First-principles data

With PBEsol, we obtain for a (100) slab of Sr2CoPtO6 (t ≈ 8 Å, outermost O atoms replaced with Se) a WF of 5.62 eV.

With LDA, we obtain for trigonal Sc3HfAl8 in P3m1, no. 156 a near-Fermi-level density of states (DOS, window half-width ≈ 0.4 eV) of 0.545 states/eV per atom.

With HSEsol, we obtain for tetragonal RbNaSe in P4/nmm, no. 129 a computed E_g^dir of 2.826 eV and a reciprocal of the direction-averaged inverse hole effective mass of 1.176 m_0.

With PBEsol, we obtain for a (110)-oriented tetragonal MnFe8 surface in I4/mmm, no. 139 (11.8 Å thick film) an average nearest-neighbour interatomic distance of 2.390 angstrom, a separation of the film's two opposite outermost atomic planes of 9.819 angstrom and a separation of the closest pair of atoms of 2.348 angstrom.

With optB88-vdW, we obtain for a neutral Pt vacancy (V_Pt) (site 1 of 3) in trigonal SnPt3SSe7 in P3m1, no. 156 (supercell of 36 atoms) a near-Fermi-level density of states (DOS, window half-width ≈ 0.4 eV) of 0.229 states/eV per atom.

With r2SCAN, we obtain for a Si dopant on an Al site (Si_Al) (next to 6 Al, 3 Co, 4 Ir and 1 Pt) in triclinic Ir2Co2PtAl5 in P-1, no. 2 (1-in-15 replacement) a near-Fermi-level density of states (DOS, window half-width ≈ 0.4 eV) of 0.317 states/eV per atom.

With HSEsol, we obtain for a (100)-oriented orthorhombic ordered FrBr0.8I0.2 surface in Immm, no. 71 (5.2 Å thick film) a computed E_g^dir of 4.415 eV.

With HSE06, we obtain for orthorhombic Ag2Te3 in Immm, no. 71 a near-Fermi-level density of states (DOS, window half-width ≈ 0.2 eV) of 0.206 states/eV per atom.